first intermediate in the aqueous cleavage of the Si-H bond of SiH(GeH3)2-H (a cluster model of SiGe) by OH⁻, 3 further explicit waters, etchant at 1 mol/L, associative path; at this point: adduct; B3LYP-D4/C-PCM; Si-H distance (bond to the leaving group): 1.490 Å; Si-O distance (new bond): 1.818 Å; angle between the new bond and the bond to the leaving group: 95 degrees
the gas-phase oxidative addition Ru(C2H5)Cp(CO) + SiH4 → RuH(C2H5)(SiH3)Cp(CO); ωB97X-D3(BJ) (remark: the bond is only partly broken in the product); Si-H distance (broken bond, in the product): 1.93 Å; Si-H Mayer bond order (broken bond, in the product): 0.26; Ru-Si distance (new bond in the product): 2.37 Å; Ru-Si Mayer bond order (new bond in the product): 0.82; Ru-H distance (new bond in the product): 1.60 Å; Ru-H Mayer bond order (new bond in the product): 0.63
the second intermediate in the aqueous cleavage of the Si-H bond of SiH2F-H by water, 3 further explicit waters, in pure water, associative path; at this point: adduct; B3LYP-D4/C-PCM; Si-H distance (bond to the leaving group): 1.491 Å; Si-O distance (new bond): 1.871 Å; angle between the new bond and the bond to the leaving group: 91 degrees
the second intermediate in the aqueous cleavage of the Si-H bond of SiH(SiH3)2-H (a cluster model of silicon) by OH⁻, 3 further explicit waters, etchant at 1 mol/L, associative path; at this point: with the bond broken and a new group on the center; B3LYP-D4/C-PCM; Si-H distance (bond to the leaving group): 3.449 Å; Si-O distance (new bond): 1.653 Å; angle between the new bond and the bond to the leaving group: 37 degrees
gas-phase addition Ta((CH3)3CN)(N(CH3)2)3 + SiH4 → TaH(SiH3NC(CH3)3)(N(CH3)2)3; ωB97X-D3(BJ); Si-H distance (broken bond, in the product): 3.47 Å; Si-H Mayer bond order (broken bond, in the product): 0.00; Ta-H distance (new bond in the product): 1.78 Å; Ta-H Mayer bond order (new bond in the product): 0.99; Si-N distance (new bond in the product): 1.71 Å; Si-N Mayer bond order (new bond in the product): 1.05
third transition state in the aqueous cleavage of the Si-H bond of Si(OSiH3)2(SiH3)-H (a cluster model of silicon's native oxide) by HF2⁻, 3 further explicit waters, etchant at 1 mol/L, associative path; at this point: Si-H breaks and H transfer; B3LYP-D4/C-PCM; Si-H distance (bond to the leaving group): 2.068 Å; magnitude of the imaginary frequency: 313 cm-1
transition state of the gas-phase ligand exchange SiH3N(CH3)2 + SiH3N(CH3)2 → SiH2(N(CH3)2)2 + SiH4, singlet path; ωB97X-D3(BJ); Si-H distance (forming bond): 1.63 Å; Si-H Mayer bond order (forming bond): 0.57
gas-phase reaction Si(OCH3)3(CH2CH2CH3) + SiH(NH2)3 → SiH(OCH3)2(CH2CH2CH3) + Si(NH2)3(OCH3), second reactant: a molecular model of a hydride on nitride; surface modeled: silicon nitride; ωB97X-D3(BJ); Si-H distance (new bond in the first product): 1.49 Å; Si-H Mayer bond order (new bond in the first product): 0.96; Hirshfeld charge on the Si in the first product: 0.45 e; Si-O distance (new bond in the second product): 1.65 Å; Si-O Mayer bond order (new bond in the second product): 1.14; Hirshfeld charge on the Si in the second product: 0.49 e
SiH(CH3)3 + Al(CH3)3 → Si(CH3)4 + AlH(CH3)2 TS (ligand exchange, gas phase), singlet path; ωB97X-D3(BJ); Si-H distance (breaking bond): 1.69 Å; Si-H Mayer bond order (breaking bond): 0.43; Al-C distance (breaking bond): 2.05 Å; Al-C Mayer bond order (breaking bond): 0.69; Si-C distance (forming bond): 2.39 Å; Si-C Mayer bond order (forming bond): 0.43
transition state for the insertion reaction SiH3N(CH3)2 + SiF2 → CH3N(CH3)SiH2SiHF2 in the gas phase, singlet path; ωB97X-D3(BJ); Si-H distance (breaking bond): 1.74 Å; Si-H Mayer bond order (breaking bond): 0.43; Si-Si distance (forming bond): 2.40 Å; Si-Si Mayer bond order (forming bond): 0.79; Si-H distance (forming bond): 1.75 Å; Si-H Mayer bond order (forming bond): 0.49
gaseous SiH2(vinyl)⁺, singlet, cation of: dihydrido(vinyl)silicon; ωB97X-D3(BJ); Si-H distance (center to ligand): 1.469 Å; Si-C distance (center to ligand): 1.779 Å; smallest C-Si-H angle: 118 degrees; largest C-Si-H angle: 123 degrees; H-Si-H angle: 119 degrees
gaseous SiH2(SMe2), name: (dimethyl sulfide)dihydridosilicon; ωB97X-D3(BJ); Si-H distance (center to ligand): 1.525 Å; Si-S distance: 2.300 Å; H-Si-H angle: 95 degrees; smallest H-Si-S angle: 87 degrees; largest H-Si-S angle: 89 degrees
first-order saddle point along the gas-phase silylation pathway from SiHCl3 + SiH4 to SiH3SiCl3 + H2, singlet path; ωB97X-D3(BJ); Si-H distance (shorter breaking bond): 1.64 Å; Si-H Mayer bond order (shorter breaking bond): 0.54; Si-H distance (longer breaking bond): 1.83 Å; Si-H Mayer bond order (longer breaking bond): 0.28; Si-Si distance (forming bond): 2.58 Å; Si-Si Mayer bond order (forming bond): 0.55
gaseous SiH3(CH2SiMe3), name: (trimethylsilylmethyl)silane; ωB97X-D3(BJ); Si-H distance (center to ligand): 1.489 Å; Si-C distance (center to ligand): 1.862 Å; smallest C-Si-H angle (at the central atom): 111 degrees; largest C-Si-H angle (at the central atom): 112 degrees; H-Si-H angle (at the central atom): 108 degrees
pre-reaction complex of the gas-phase ligand exchange SiHCl3 + AlI3 → SiCl3I + AlHI2, singlet; ωB97X-D3(BJ); Si-H distance (bond that the reaction breaks): 1.46 Å; Si-H Mayer bond order (bond that the reaction breaks): 0.93; Al-I distance (bond that the reaction breaks): 2.46 Å; Al-I Mayer bond order (bond that the reaction breaks): 1.18; Si-I distance (bond that the reaction forms): 3.85 Å; Si-I Mayer bond order (bond that the reaction forms): 0.04
first intermediate in the aqueous cleavage of the Si-H bond of Si(GeH3)(SiH3)(OH)-H (a cluster model of SiGe) by F⁻, 3 further explicit waters, etchant at 1 mol/L, associative path; at this point: adduct; B3LYP-D4/C-PCM; Si-H distance (bond to the leaving group): 1.491 Å; Si-F distance (new bond): 1.809 Å; angle between the new bond and the bond to the leaving group: 89 degrees
intermediate in the aqueous cleavage of the Si-H bond of Si(GeH3)(SiH3)(OH)-H (a cluster model of SiGe) by OH⁻, 3 further explicit waters, etchant at 1 mol/L, associative path; at this point: adduct; B3LYP-D4/C-PCM; Si-H distance (bond to the leaving group): 1.495 Å
silyl-transfer reaction SiH3N(CH3)2 + SiH4 → CH3N(CH3)SiH2SiH3 + H2 in the gas phase; ωB97X-D3(BJ); Si-H distance (reacting bond in the first reactant): 1.49 Å; Si-H Mayer bond order (reacting bond in the first reactant): 0.95; Hirshfeld charge on the Si in the first reactant: 0.34 e; H-Si distance (reacting bond in the second reactant): 1.48 Å; H-Si Mayer bond order (reacting bond in the second reactant): 0.96
gaseous SiHClBr⁻, singlet, anion of: bromochlorosilyl radical; ωB97X-D3(BJ); Si-H distance: 1.526 Å; Si-Cl distance: 2.203 Å; Si-Br distance: 2.393 Å; Br-Si-Cl angle: 99 degrees; Br-Si-H angle: 92 degrees; Cl-Si-H angle: 93 degrees
first-order saddle point along the gas-phase oxidative-addition pathway from IrCl3 + SiH4 to IrH(SiH3)Cl3, singlet path, step 1 of 2; ωB97X-D3(BJ) (remark: spin-contaminated); Si-H distance (bond that the reaction breaks): 1.48 Å; Si-H Mayer bond order (bond that the reaction breaks): 0.94; Ir-Si distance (bond that the reaction forms): 3.52 Å; Ir-Si Mayer bond order (bond that the reaction forms): 0.07; Ir-H distance (bond that the reaction forms): 3.33 Å; Ir-H Mayer bond order (bond that the reaction forms): 0.00
the second transition state in the aqueous oxidation of the Si-H bond of Si(SiH3)(CH3)(OH)-H (a cluster model of silicon with carbon) by peracetic acid, 3 further explicit waters, etchant at 1 mol/L, multistep oxidation; at this point: H-O forms, Si-H breaks and O-O breaks; B3LYP-D4/C-PCM; Si-H distance (bond to the leaving group): 1.566 Å; magnitude of the imaginary frequency: 511 cm-1
first transition state in the aqueous cleavage of the Si-H bond of Si(SiH3)2(OH)-H (a cluster model of silicon) by water, 3 further explicit waters, in pure water, associative path; at this point: Si-O forms and 2 H transfers; B3LYP-D4/C-PCM; Si-H distance (bond to the leaving group): 1.573 Å; magnitude of the imaginary frequency: 675 cm-1; Si-O distance (forming bond): 1.850 Å; angle between the forming bond and the bond to the leaving group: 173 degrees
the second transition state in the aqueous oxidation of the Si-H bond of Si(SiH3)2F-H (a cluster model of silicon) by H2O2, 3 further explicit waters, etchant at 1 mol/L, multistep oxidation; at this point: H-O forms, Si-H breaks and O-O breaks; B3LYP-D4/C-PCM; Si-H distance (bond to the leaving group): 1.562 Å; magnitude of the imaginary frequency: 630 cm-1
the second intermediate in the aqueous cleavage of the Si-H bond of Si(SiH3)F2-H (a cluster model of silicon) by HF2⁻, 3 further explicit waters, etchant at 1 mol/L, associative path; at this point: adduct; B3LYP-D4/C-PCM; Si-H distance (bond to the leaving group): 1.501 Å